Computed values

At the HSE06-D3//r2SCAN+rVV10 level, SiCl4 adsorbed on α-cristobalite SiO2(101) with 4.9 Cl per nm² (coverage 0.61 per nm², intact) (remark: not checked against measurements) shows an adsorption energy, negative when adsorption is favourable of -0.43 eV.
According to r2SCAN meta-GGA, C on Si's site near the interface of nitrided SiO2 on 4H-SiC(11-20) (3.7 Å into the 4H-SiC from interface 2, at a site bonded to 4 C) (remark: one site in one model; the same calculation in HSE06 missed its lab check) has a defect effective U parameter centered on charge state 0 of 3.00 eV and a defect effective U parameter centered on charge state -1 of 0.27 eV.
According to PBE0-D3(BJ) on r2SCAN+rVV10 geometries, the reaction Si-CH3 + NH3 → Si-NH2 + CH4 of one molecule with one Si-CH3 bond in porous organosilicate glass (SiCOH) with two methyl groups to three Si (modelled as Si27C18O45H54) (at one 1.83 Å bond picked as typical, with the attacked Si bonded to 3 O and 1 C, and the leaving C to 3 H and 1 Si at angles of 110°, 110° and 112° to the bond) (remark: barely checked against measurements; the glass is a bond-switching model; probably about 0.2 eV too low, to judge by coupled cluster on molecules) has an energy of the transition state with respect to the separated reactants (free molecule and glass) of 2.09 eV and an energy barrier relative to the most stable pre-reaction complex at the bond of 2.44 eV.
At the PW6B95-D3(BJ)//ωB97X-D3(BJ) level, the ligand-exchange pathway from TaF5 + SiH(CH3)3 to TaHF4 + SiF(CH3)3 in the gas phase (remark: not checked against measurements) shows an activation enthalpy at 298 K relative to the separated reactants on the singlet surface of 41.3 kJ/mol.
At the rev-vdW-DF2//r2SCAN+rVV10 level, CO2 adsorbed on a free monolayer of h-BN (coverage 0.74 per nm², intact) (remark: not checked against measurements) shows an adsorption energy, negative when adsorption is favourable of -0.15 eV.
According to r2SCAN with spin–orbit coupling, CaIn2 (space group P6_3/mmc) (r2SCAN-relaxed structure) has a ρλ along the a axis at constant λ of 61.9 ×10⁻¹⁶ Ω m², a resistivity–mean free path product for transport along c, constant-λ approximation of 137 ×10⁻¹⁶ Ω m² and a resistivity × mean free path (constant MFP, based on direction-averaged conductivity) of 75.7 ×10⁻¹⁶ Ω m².
At the PBE0-D3(BJ)//ωB97X-D3(BJ) level, the gas-phase ion-pair formation e⁻ + P(tBu) → P⁻ + tBu⁺ + e⁻ (remark: not checked against measurements) shows an E_th (thermochemical, 0 K) of 8.37 eV.
According to r2SCAN on r2SCAN+rVV10 geometries, intact adsorbed CoCp(CO)2 on bare a-InGaZnO4 surface (adsorbed at an areal density of 0.86/nm²) (remark: one small patch, and a learned potential made the glass; a bond of the surface opens) has an adsorbate-induced VL shift vs. the surface before adsorption of -0.76 eV.
At the r2SCAN + Boltzmann transport with a constant mean free path level, LaNiSn2 (space group Cmcm) (r2SCAN structure, axes a < c < b) (remark: not checked against measurements) shows a three-axis average of the transverse orbital MR at a field-mean free path product of 100 T nm of 2.1 %, a three-axis average of the transverse orbital MR at a field-mean free path product of 1000 T nm of 47 %, an orbital Δρ_∥/ρ_0 averaged over three axes at Bℓ = 100 T·nm of 0.94 % and an orbital Δρ_∥/ρ_0 averaged over three axes at Bℓ = 1000 T·nm of 18 %.
According to rev-vdW-DF2, dissociation of adsorbed SiI2CH3 into SiICH3* and I* on Si-terminated Mo3Si(110) (remark: not checked against measurements) has a reaction energy for separately adsorbed reactants and products of 0.01 eV.
According to PBEsol on HSE06 geometries, an O vacancy (charge 0; 3.1 Å into the amorphous SiO2 from the interface; nearest its centre are Si at 1.4 Å, Si at 1.4 Å and O at 2.3 Å) in a stack of SiO2/Si(001) interface (remark: atoms' shifts narrowly missed their lab check; one small model of the interface) has a defect-induced initial-state O 1s binding-energy shift averaged over 2 atoms 4.0 Å from the defect center of 0.00 eV and an initial-state Si 2p binding energy shift due to the defect, for a single atom 4.1 Å from the defect centre of 0.05 eV.
At the RPBE on r2SCAN+rVV10 geometries level, single Pt atom on defective monolayer h-BN (free-standing, 4-atom vacancy: one B and its three first neighbours) (remark: the same calculation in r2SCAN+rVV10 missed its lab check) shows an E_b at the lowest-energy site, relative to the free atom (positive = bound) of 4.90 eV and an energy at the global minimum site vs. adatom on the pristine sheet of -3.87 eV.